{"compound": "(101) surface of α-cristobalite SiO2 with OCH3 at a coverage of 4.9 nm⁻²", "system": "C atom (in C2H6Ga; bonded to 3 H and Ga; one of 2 alike) of reacted GaMe3 (split into C2H6Ga (on O) and C2H6 (with CH3 from the slab, with no bond to the surface)), surface concentration Γ = 0.61 nm⁻²", "method": "r2SCAN ΔSCF on r2SCAN+rVV10 geometries", "remark": "not checked against measurements; other products may be lower", "ΔBE(C 1s) vs. C bonded to 3 H and Ga in GaMe3(g) [eV]": -1.32, "carbon 1s initial-state core-level shift relative to C bonded to 3 H and Ga in gaseous GaMe3 [eV]": -0.48, "ΔEFS for C 1s relative to C bonded to 3 H and Ga in gaseous GaMe3 [eV]": -0.84}
{"compound": "bare m-HfO2(001) surface", "system": "C atom (bonded to 3 H and N; one of 8 alike) of intact adsorbed Hf(NMe2)4, surface concentration Γ = 0.95 nm⁻²", "method": "PBEsol ΔSCF on r2SCAN+rVV10 geometries", "remark": "not checked against measurements; the surface is metastable, as it has a lower form; partly dissociated, with a bond stretched by over 18%; includes a rearrangement of the slab", "C 1s binding-energy shift relative to gas-phase Hf(NMe2)4 (C bonded to 3 H and N), averaged over 8 atoms of this kind [eV]": -0.52}
{"compound": "Si(100)-(2×1) with every dimer capped by one OH and one H, the OH groups aligned on one side of the row", "system": "C atom (in a molecule with no bond to the surface; bonded to H and 2 N; C-N 1.32 to 1.34 Å) of intact adsorbed 1,2,4-triazole, surface concentration Γ = 0.85 nm⁻²", "method": "HSE06 ΔSCF on r2SCAN+rVV10 geometries", "remark": "not checked against measurements; the surface is metastable, as it has a lower form", "core-level C 1s binding-energy shift (relative to C bonded to H and 2 N in gaseous triazole, 1.32 and 1.34 Å from its heavy neighbours) [eV]": -1.31}
{"compound": "4H-carborundum", "space_group": "P63mc, no. 186", "system": "complex of substitutional vanadium on the Si site and substitutional Al on the Si site, 4H polytype, charge 0, on the Si site with 4 C at 1.89 to 1.90 Å and the Si site with 4 C at 1.88 to 1.89 Å, atom: C with 1 V at 1.88 Å, 2 Si at 1.88 Å and 1 Al at 2.03 Å, 1.9 Å from the defect", "method": "PBEsol ΔSCF on r2SCAN geometries", "remark": "such values missed their lab check", "C 1s core-level shift relative to the same site in the perfect crystal [eV]": -0.31, "C 1s XPS chemical shift vs. the mean of all carbon sites in the defect-free crystal [eV]": -0.29}